Computed values

compound  space group  system  functional  remark  result
cobalt monosilicide  P2₁3, no. 198  V_Co–F complex, F neighboring 1 Si, incl. Co vacancy formation, μ_F from F₂(g), μ_Co from pure Co  DFT (r2SCAN)  not checked against measurements  solution energy E_sol excluding zero-point energy 1.22 eV; ZPE-corrected solution energy 1.24 eV
non-crystalline HfO₂ carrying 6.7 OH per nm² of surface  -  surface O atom (bonded to Hf, and to Si of the adsorbate; accepting an H bond from O; 1.1 Å below the adsorbate-free surface's top heavy atom) beside reacted SiCl4 (split into Cl3Si (on O) and Cl (on Hf)), adsorbate coverage of 0.84 per nm²  PBEsol ΔSCF on r2SCAN+rVV10 geometries  its lab check passed, but had no case like this; one small patch, and a learned potential made the glass; other products may be lower  O 1s XPS binding energy referred to the vacuum level of the surface before adsorption and calibrated to a single measured peak 536.14 eV; oxygen 1s core-electron binding energy shift (ΔCEBE) from the same level in the substrate 1.63 eV
gaseous W(CO)2  -  name: dicarbonyltungsten  ωB97M-V//ωB97X-D3(BJ)  not checked against measurements; spin-contaminated  E(neutral) − E(anion) with both at the neutral equilibrium geometry 1.52 eV; AEA 1.56 eV; vertical electron detachment energy of the anion 1.60 eV
(101)-oriented α-cristobalite SiO₂ with a single-silanol surface concentration of 4.9 × 10¹⁴ cm⁻²  -  N atom (in CHNO; bonded to H and C, and to Si of the surface) of reacted HNCO (turned into CH2NO2 (with OH from the slab, on Si)), adsorbate coverage of 0.61 per nm²  PBEsol ΔSCF on r2SCAN+rVV10 geometries  not checked against measurements; other products may be lower  N 1s core-level shift (CLS) from the N with H and C as bonded neighbors in an isolated HNCO molecule -1.16 eV
C interstitial at the Σ5 (210)[001] symmetric tilt GB of CsCl-structured NiAl  -  number of solute atoms per unit GB area = 5.45 nm⁻²  DFT (r2SCAN)  the solute changed the boundary's structure  shortest C-Ni contact 2.00 Å; shortest C-Al contact 2.22 Å; Bader-analysis charge state of the carbon solute (negative = electrons gained) -1.60 e; expansion normal to the boundary relative to the clean boundary 0.11 Å
one Ru atom on free-standing pristine graphene, at 2% biaxial tension  -  -  RPBE on r2SCAN+rVV10 geometries  not checked against measurements; the saddle is unconfirmed; assumes that the spin changes freely  penetration barrier through the sheet from the landing site 7.15 eV
H-covered Si(110)  -  reaction Si3H8(g) + H* → Si2H5* + SiH4(g) (exchange with a surface group; the molecule's Si atom gives one of its own H atoms to the leaving group, and takes the surface's) at a surface Si atom, 1.25 nm² cell  HSE06-D3(BJ)//r2SCAN+rVV10  not checked against measurements  forward reaction barrier from the adsorbed state 1.73 eV; E_TS − E(separated reactants) 1.25 eV; reverse barrier from the adsorbed products 1.84 eV; overall activation energy, largest rise from any state to a later one, with desorption included 1.73 eV
reaction Al(CH3CH(CH2)CH3)3* → Al(CH3CH(CH2)CH3)2* + CH3CH(CH2)CH3* on Al-terminated θ-CuAl2(001) precovered with 1.6 dmap per nm²  -  1.83 nm² cell, dmap: 1-dimethylamino-2-propoxide  optB88-vdW//rev-vdW-DF2  the same calculation in rev-vdW-DF2 missed its lab check on clean surfaces' barriers; the surface itself rearranges; the layer rearranges into a higher form than its reference, and a lower one may exist  apparent activation energy relative to the gas-phase reactant -1.03 eV
N on O's site in amorphous In-Ga oxide (In:Ga = 1:1)  -  at an O site originally bonded to Ga at 1.84 Å, Ga at 1.84 Å, In at 2.18 Å, Fermi level at the conduction band minimum, against ½N2 and ½O2  hybrid DFT (HSE06)  a learned potential made the glass; not checked against measurements, and a related check on crystals missed; one site in one model; includes a lasting rearrangement of the glass  defect formation energy, q = +1 4.87 eV
Ba-substituted perovskite SrTiO₃ (3 Ba on Sr sites per 4 formula units)  -  lowest arrangement found, (001) film at 0% biaxial strain, space group Pm, pseudocubic axes a ≤ b, single domain at 0 K and fixed strain  DFT (LDA)  the same calculation in r2SCAN+rVV10 missed its lab check; functionals disagree over twofold along one direction; for one orientation of the dopants; the cell is polar, so this may be a frozen ferroelectric's response; omits the quantum motion that keeps real SrTiO3 non-polar  mean static relative permittivity 146; static ε_r perpendicular to the film surface 160; static dielectric constant along a 140; static permittivity ε_b 140; static dielectric constant along c 160
Si on the Hf sublattice paired with a missing O atom at the 180° ferroelectric domain wall on (010) in polar orthorhombic (Pca2₁) HfO₂  -  wall: locally Pbca with tetragonal pattern reversed and polar layers in register, charge: 0, defect positions: (0, 0, 0) and (0.25, -0.25, -0.25) in nonpolar parent cell, site: O (CN 3), wall area per complex: 53 Å², wall motion: O crosses cation plane  r2SCAN on r2SCAN+rVV10 geometries  not checked against measurements  E_b of the pristine domain wall (same wall area) 0.856 eV
substrate-free Hf₀.₅Zr₀.₅O₂ film with a thickness of 8 cation layers, cut parallel to the (011) plane of the polar Pca21 crystal  -  polarization along c, Hf and Zr on alternating planes, (1×2) surface cell of 75 Å² with 1 extra F⁻ on the positive side and 1 F on O sites on the negative side  r2SCAN+rVV10  not checked against measurements  effective coordination number in cation layer 1, counted from the positively polarized surface 5.7; effective coordination number in cation layer 2, counted from the positively polarized surface 6.5; effective coordination number in cation layer 3, counted from the positively polarized surface 6.4; effective coordination number in cation layer 4, counted from the positively polarized surface 6.6; effective coordination number in cation layer 5, counted from the positively polarized surface 6.4; effective coordination number in cation layer 6, counted from the positively polarized surface 6.3
otherwise clean silicon (001) surface with 2×1 periodicity and a single phosphorus atom immediately below the reaction site  -  reaction Cl* + H* → HCl(g) (recombinative desorption) at the two atoms of one dimer (Si-Cl and Si-H), periodic surface cell, 2.36 nm²  HSE06-D3(BJ)//r2SCAN+rVV10  r2SCAN+rVV10 missed its lab check on barriers; its electronic state is in doubt; no saddle was found  activation energy barrier (E_a) 2.96 eV
titanium at a Σ = 17 (410)[001] symmetrical tilt boundary in an fcc copper bicrystal  -  A = 0.79 nm² per solute  DFT-PBEsol  only its sign in r2SCAN was checked against measurements  free-surface minus interface segregation energy per solute atom (Rice-Wang, negative = embrittling), with the most stable site on either fracture surface 0.52 eV
WSi₂(112) (tetragonal, Si termination) with Ti on one top-plane Si site  -  -  RPBE on rescaled rev-vdW-DF2 geometries  the same calculation in rev-vdW-DF2 missed its lab check on pure metals  substitutional formation energy E_form (Ti supplied by solid titanium, Si removed to solid silicon) -0.10 eV; segregation energy E_seg with respect to the same type of site at a depth of 4.4 Å (negative if this site is favoured) -0.71 eV
Al_Ni at the Σ11 (113)[1-10] symmetric tilt grain boundary in CaF2-type NiSi₂  -  A = 0.72 nm² per solute  DFT-PBEsol  not checked against measurements  free-surface minus interface segregation energy per solute atom (Rice-Wang, negative = embrittling), with the most stable site on either fracture surface -1.39 eV